1. In2GaPAs2 [P3m1], neutral As-on-P antisite, 24-atom cell, from the pure elements: PBE+D4 (remark: doubtful: it includes the strain energy of another functional's geometry) defect formation energy -0.03 eV
2. Sc₅Ga₃O₁₂ [No. 146]: GGA-PBE V/N 11.2 Å^3/atom